Computed values

According to r2SCAN, a Ge vacancy near the interface of pseudomorphic Si0.5Ge0.5 on Si(001) (3.5 Å into the Si0.5Ge0.5 from interface 1) (remark: one site in one model; a nearby site is lower; a lower state of another sort isn't counted; the same calculation in HSE06 missed its lab check) has a defect transition level (0/-1) above EV of Si0.5Ge0.5 of 0.10 eV.
At the HSE06 level, a Ge vacancy near the SiO2/strained Si0.5Ge0.5(001) interface (in-plane lattice parameter of Si) (2.0 Å into the Si0.5Ge0.5 from interface 2, at a site bonded to 1 Ge + 3 Si) (remark: one site in one model; one charge is only metastable; the defect moves or rebonds away from this site; includes a wider rearrangement of the stack; its rebonding leaves an atom further out short of a bond; not converged with the cell's size; this method missed its lab check) shows a defect transition level (0/-3) above EV of Si0.5Ge0.5 of 0.84 eV, a thermodynamic transition level (0/-3), energy below the conduction band edge of Si0.5Ge0.5 of -0.10 eV, a defect level (0/-3) above EV of a-SiO2 of 5.52 eV and a separation between the amorphous SiO2 conduction-band edge and the 0/-3 trap level, EC − Et of 1.96 eV.